First-principles data

In2 N4 Sc1 Y1 (P2/m)
functional: optB86b-vdW
calculated band-gap energy: 1.71 eV

S3 Te1 Ti1 W1 (P3m1)
functional: r2SCAN meta-GGA
magnetization M: 0.01 Bohr magnetons per atom

BaAuSi2Ge (I4mm)
functional: SevenNet-0 (machine-learned potential)
elastic constant C<sub>44</sub>: 14.82 GPa
VRH Poisson's ratio: 0.401
isotropic aggregate V<sub>P</sub>: 3.335 km/s
transverse elastic wave velocity in the polycrystal: 1.355 km/s
Debye characteristic temperature from elastic data: 162.9 K

rock-salt CdS (Fm-3m), -1% biaxial strain in the (110) plane
functional: MACE-MPA-0 (machine-learned potential)
lowest optical-branch frequency at the BZ center (negative for an imaginary mode): 120.1 cm-1

Cr1 O2 Sb2 Te3 (I4/mmm)
functional: SevenNet-0 (machine-learned potential)
lowest optical-branch frequency at the BZ center (negative for an imaginary mode): -101.9 cm-1

Ca1 Co1 P2 Pd1 (F222)
functional: r²SCAN+rVV10
density of states within about 0.4 eV of the Fermi energy: 0.348 states/eV per atom
spin polarisation near the Fermi level: -19.25 %
maximum local spin moment: 1.471 μ_B

Ge1 Hf2 Si1 Ta2 (P4mm)
functional: HSE06 hybrid DFT
cell volume per atom: 17.7 Å3/atom

Ag1 Cr1 Se4 (P2/m)
functional: DFT (PBEsol)
isotropic aggregate V<sub>P</sub>: 3.507 km/s
transverse elastic wave velocity in the polycrystal: 2.008 km/s
Debye characteristic temperature from elastic data: 240.4 K

K2ThCu2S4 (C2/m), at 3 GPa
functional: PET-OMat-S+D3(BJ) (machine-learned potential)
remark: without LO-TO splitting
ω<sub>max</sub>(Γ): 327 cm-1

H1 La1 S1 (P-6m2)
functional: rSCAN
cell volume per atom: 18.4 Å3/atom

Al2 Co1 Y1 Zn1 (I4mm)
functional: MACE-MPA-0 (machine-learned potential)
remark: doubtful: it relaxed to a cell whose proportions differ from the given one's by over 8%
incompressibility: 87 GPa

Br6 F3 Lu2 Y1 (C2/m), [001] axis strained uniaxially by +1%
functional: CAM-B3LYP+SOC
calculated minimum vertical band gap: 8.068 eV